DyErGeCl2 in P3m1 | r2SCAN+rVV10 shifted to the HSE06 gap | long-wavelength index of refraction 3.45 | ε∞ 11.9 | refractive index n (λ = 589 nm) 2.33 | long-wavelength refractive-index anisotropy 1.139 | birefringence at a wavelength of 589 nm 0.946 | direct optical absorption onset E_onset at 1 μm⁻¹ 0.91 eV
BaCaVF6 in P-31c | r2SCAN+U shifted to the HSE06 gap | long-wavelength index of refraction 1.46 | ε∞ 2.14 | refractive index n (λ = 589 nm) 1.47 | long-wavelength refractive-index anisotropy 0.011 | birefringence at a wavelength of 589 nm 0.012 | Abbe number Vd 74
Ta2FeSr3O9 in C2/m, monoclinic | r2SCAN+U shifted to the HSE06 gap | long-wavelength index of refraction 2.10 | ε∞ 4.39 | refractive index n (λ = 589 nm) 2.19 | long-wavelength refractive-index anisotropy 0.033 | birefringence at a wavelength of 589 nm 0.067 | direct optical absorption onset E_onset at 1 μm⁻¹ 2.47 eV
InMgKAs2 in C2/m, monoclinic | r2SCAN+rVV10 shifted to the HSE06 gap | long-wavelength index of refraction 2.79 | ε∞ 7.80 | refractive index n (λ = 589 nm) 3.16 | long-wavelength refractive-index anisotropy 0.287 | birefringence at a wavelength of 589 nm 0.409 | direct optical absorption onset E_onset at 1 μm⁻¹ 1.36 eV
Ac2PH2I in P-3m1, trigonal | r2SCAN shifted to the HSE06 gap | long-wavelength index of refraction 2.61 | ε∞ 6.82 | refractive index n (λ = 589 nm) 2.89 | long-wavelength refractive-index anisotropy 0.011 | birefringence at a wavelength of 589 nm 0.006 | direct optical absorption onset E_onset at 1 μm⁻¹ 2.49 eV
OsSr2H6 in Fm-3m, cubic | r2SCAN shifted to the HSE06 gap | long-wavelength index of refraction 2.03 | ε∞ 4.11 | refractive index n (λ = 589 nm) 2.08 | Abbe number Vd 28 | direct optical absorption onset E_onset at 1 μm⁻¹ 4.21 eV | calculated excess of the optical onset over the energy gap 0.53 eV
KUO3I in P21/m | r2SCAN shifted to the HSE06 gap+SOC | long-wavelength index of refraction 2.03 | ε∞ 4.14 | refractive index n (λ = 589 nm) 2.43 | long-wavelength refractive-index anisotropy 0.216 | birefringence at a wavelength of 589 nm 0.719 | direct optical absorption onset E_onset at 1 μm⁻¹ 2.11 eV
VRuSrO6 in P3, trigonal | r2SCAN shifted to the HSE06 gap | long-wavelength index of refraction 2.33 | ε∞ 5.42 | refractive index n (λ = 589 nm) 2.51 | long-wavelength refractive-index anisotropy 0.379 | birefringence at a wavelength of 589 nm 0.524 | direct optical absorption onset E_onset at 1 μm⁻¹ 2.64 eV
TlEuC2O6 in C2/c, monoclinic | r2SCAN shifted to the HSE06 gap | long-wavelength index of refraction 1.90 | ε∞ 3.60 | refractive index n (λ = 589 nm) 2.22 | long-wavelength refractive-index anisotropy 0.212 | birefringence at a wavelength of 589 nm 0.576 | direct optical absorption onset E_onset at 1 μm⁻¹ 2.23 eV
Tb2SmPmN4 in P2/m, monoclinic | r2SCAN shifted to the HSE06 gap | long-wavelength index of refraction 3.43 | ε∞ 11.7 | refractive index n (λ = 589 nm) 2.78 | long-wavelength refractive-index anisotropy 0.017 | birefringence at a wavelength of 589 nm 0.008 | direct optical absorption onset E_onset at 1 μm⁻¹ 0.86 eV
NaH2ICl8 in C2/m | r2SCAN+rVV10 shifted to the HSE06 gap | long-wavelength index of refraction 2.07 | ε∞ 4.29 | refractive index n (λ = 589 nm) 2.24 | long-wavelength refractive-index anisotropy 0.046 | birefringence at a wavelength of 589 nm 0.045 | Abbe number Vd 7.1
NHS2O4Cl2 in P21/c | r2SCAN+rVV10 shifted to the HSE06 gap | long-wavelength index of refraction 1.68 | ε∞ 2.82 | refractive index n (λ = 589 nm) 1.70 | long-wavelength refractive-index anisotropy 0.087 | birefringence at a wavelength of 589 nm 0.097 | Abbe number Vd 50
TlCsI2 in P4/mmm, tetragonal | r2SCAN shifted to the HSE06 gap+SOC | long-wavelength index of refraction 2.17 | ε∞ 4.72 | refractive index n (λ = 589 nm) 2.30 | long-wavelength refractive-index anisotropy 0.015 | birefringence at a wavelength of 589 nm 0.021 | Abbe number Vd 12
TlK3I4 in I4/mmm, tetragonal | r2SCAN+rVV10 shifted to the HSE06 gap | long-wavelength index of refraction 1.90 | ε∞ 3.61 | refractive index n (λ = 589 nm) 1.98 | long-wavelength refractive-index anisotropy 0.031 | birefringence at a wavelength of 589 nm 0.050 | Abbe number Vd 15
Sr3CaS4 in P4/mmm | r2SCAN+rVV10 shifted to the HSE06 gap | long-wavelength index of refraction 2.09 | ε∞ 4.37 | refractive index n (λ = 589 nm) 2.17 | long-wavelength refractive-index anisotropy 0.002 | birefringence at a wavelength of 589 nm 0.002 | Abbe number Vd 19
CuBa2F6 in Cmce, orthorhombic | r2SCAN shifted to the HSE06 gap | long-wavelength index of refraction 1.56 | ε∞ 2.43 | refractive index n (λ = 589 nm) 1.57 | long-wavelength refractive-index anisotropy 0.026 | birefringence at a wavelength of 589 nm 0.034 | Abbe number Vd 53
TcAgNaF6 in P-31c, trigonal | r2SCAN shifted to the HSE06 gap | long-wavelength index of refraction 1.59 | ε∞ 2.54 | refractive index n (λ = 589 nm) 1.62 | long-wavelength refractive-index anisotropy 0.018 | birefringence at a wavelength of 589 nm 0.019 | Abbe number Vd 31
germanium difluoride in P212121, orthorhombic | r2SCAN+rVV10 shifted to the HSE06 gap | long-wavelength index of refraction 1.74 | ε∞ 3.04 | refractive index n (λ = 589 nm) 1.78 | long-wavelength refractive-index anisotropy 0.056 | birefringence at a wavelength of 589 nm 0.066 | Abbe number Vd 29
NaPdS2O8 in C2/m, monoclinic | r2SCAN shifted to the HSE06 gap | long-wavelength index of refraction 1.93 | ε∞ 3.74 | refractive index n (λ = 589 nm) 2.09 | long-wavelength refractive-index anisotropy 0.191 | birefringence at a wavelength of 589 nm 0.267 | direct optical absorption onset E_onset at 1 μm⁻¹ 2.52 eV
AgTl3Cs2F12 in R-3m, rhombohedral | r2SCAN shifted to the HSE06 gap | long-wavelength index of refraction 1.56 | ε∞ 2.44 | refractive index n (λ = 589 nm) 1.59 | long-wavelength refractive-index anisotropy 0.052 | birefringence at a wavelength of 589 nm 0.056 | direct optical absorption onset E_onset at 1 μm⁻¹ 2.97 eV
K3CuGe4 in Pmmn | r2SCAN shifted to the HSE06 gap | long-wavelength index of refraction 2.97 | ε∞ 8.83 | refractive index n (λ = 589 nm) 3.72 | long-wavelength refractive-index anisotropy 0.768 | birefringence at a wavelength of 589 nm 1.274 | direct optical absorption onset E_onset at 1 μm⁻¹ 1.73 eV
LiBi2Cl7 in P-1 | r2SCAN shifted to the HSE06 gap+SOC | long-wavelength index of refraction 2.08 | ε∞ 4.32 | refractive index n (λ = 589 nm) 2.19 | long-wavelength refractive-index anisotropy 0.063 | birefringence at a wavelength of 589 nm 0.078 | Abbe number Vd 12
Er2EuS4 in Pnma, orthorhombic | r2SCAN shifted to the HSE06 gap | long-wavelength index of refraction 2.44 | ε∞ 5.95 | refractive index n (λ = 589 nm) 2.42 | long-wavelength refractive-index anisotropy 0.178 | birefringence at a wavelength of 589 nm 0.305 | direct optical absorption onset E_onset at 1 μm⁻¹ 1.65 eV
CaMg3Si4O12 in C2 | r2SCAN shifted to the HSE06 gap | long-wavelength index of refraction 1.64 | ε∞ 2.69 | refractive index n (λ = 589 nm) 1.65 | long-wavelength refractive-index anisotropy 0.022 | birefringence at a wavelength of 589 nm 0.023 | Abbe number Vd 77
β′-lithium zirconium phosphate | r2SCAN shifted to the HSE06 gap | long-wavelength index of refraction 1.67 | ε∞ 2.77 | refractive index n (λ = 589 nm) 1.68 | long-wavelength refractive-index anisotropy 0.004 | birefringence at a wavelength of 589 nm 0.005 | Abbe number Vd 49
RbW2MoO8 in P-3m1 | r2SCAN+U shifted to the HSE06 gap | long-wavelength index of refraction 1.94 | ε∞ 3.75 | refractive index n (λ = 589 nm) 2.03 | long-wavelength refractive-index anisotropy 0.004 | birefringence at a wavelength of 589 nm 0.027 | Abbe number Vd 11
Li3Y(BO3)2 in P21/c | r2SCAN shifted to the HSE06 gap | long-wavelength index of refraction 1.65 | ε∞ 2.72 | refractive index n (λ = 589 nm) 1.66 | long-wavelength refractive-index anisotropy 0.047 | birefringence at a wavelength of 589 nm 0.048 | Abbe number Vd 65
CuLaF6 in R-3, rhombohedral | r2SCAN shifted to the HSE06 gap | long-wavelength index of refraction 1.61 | ε∞ 2.58 | refractive index n (λ = 589 nm) 1.64 | long-wavelength refractive-index anisotropy 0.018 | birefringence at a wavelength of 589 nm 0.022 | Abbe number Vd 27
Tc3Se4I in P21/c, monoclinic | r2SCAN+rVV10 shifted to the HSE06 gap | long-wavelength index of refraction 3.36 | ε∞ 11.3 | refractive index n (λ = 589 nm) 4.04 | long-wavelength refractive-index anisotropy 0.205 | birefringence at a wavelength of 589 nm 0.514 | direct optical absorption onset E_onset at 1 μm⁻¹ 1.47 eV
krauskopfite (BaSi2O4(OH)2·2H2O) | r2SCAN shifted to the HSE06 gap | long-wavelength index of refraction 1.58 | ε∞ 2.49 | refractive index n (λ = 589 nm) 1.59 | long-wavelength refractive-index anisotropy 0.024 | birefringence at a wavelength of 589 nm 0.024 | Abbe number Vd 78; vs experimental value: refractive index 1.587 (krauskopfite, at 589 nm, single value)
Sn5F12 in P21/c, monoclinic | r2SCAN shifted to the HSE06 gap | long-wavelength index of refraction 1.73 | ε∞ 2.99 | refractive index n (λ = 589 nm) 1.77 | long-wavelength refractive-index anisotropy 0.024 | birefringence at a wavelength of 589 nm 0.029 | Abbe number Vd 26
AgYSrSe3 in Pnma, orthorhombic | r2SCAN+rVV10 shifted to the HSE06 gap | long-wavelength index of refraction 2.57 | ε∞ 6.62 | refractive index n (λ = 589 nm) 2.78 | long-wavelength refractive-index anisotropy 0.030 | birefringence at a wavelength of 589 nm 0.047 | direct optical absorption onset E_onset at 1 μm⁻¹ 2.52 eV